Formula  Case  Theory  Remark  Result
amorphous indium-zinc oxide (5:1 In:Zn)  In atom (bonded to 6 O; 2.76 Å from the defect) at interstitial H (charge -1; as a hydroxyl; nearest metals In at 2.4 Å, In at 2.7 Å, In at 2.8 Å, In at 2.8 Å and Zn at 3.2 Å)  LAK on r2SCAN geometries  such values missed their lab check, which had only other elements; a learned potential made the glass; it may ionize in a larger cell; metals trap two of the electrons, and in HSE06 such forms are almost never as stable as charge +1; includes a lasting rearrangement of the glass  quadrupole coupling constant C_Q of ¹¹⁵In 280 MHz
amorphous indium-gallium oxide (1:1 In:Ga)  In atom (bonded to 6 O at 2.10 to 2.37 Å), defect-free quenched configuration #6  r2SCAN  such values missed their lab check, which had only other elements; a learned potential made the glass  quadrupole coupling constant C_Q of ¹¹⁵In -189 MHz; EFG tensor asymmetry 0.35
In$_2$O$_3$ in the amorphous state  In atom (bonded to 5 O at 2.06 to 2.36 Å), defect-free quenched configuration #6  HSE06 on r2SCAN geometries  such values missed their lab check, which had only other elements; a learned potential made the glass  quadrupole coupling constant C_Q of ¹¹⁵In -320 MHz
amorphous In-Zn oxide (In:Zn = 2:1)  In atom (bonded to 5 O; 2.90 Å from the defect) at interstitial H (charge -1; as a hydroxyl; nearest metals Zn at 2.5 Å, In at 2.6 Å, In at 2.6 Å, Zn at 2.7 Å and In at 2.9 Å)  r2SCAN  such values missed their lab check, which had only other elements; a learned potential made the glass; it may ionize in a larger cell; metals trap two of the electrons, and in HSE06 such forms are almost never as stable as charge +1; includes a lasting rearrangement of the glass  quadrupole coupling constant C_Q of ¹¹⁵In 64 MHz; EFG tensor asymmetry 0.87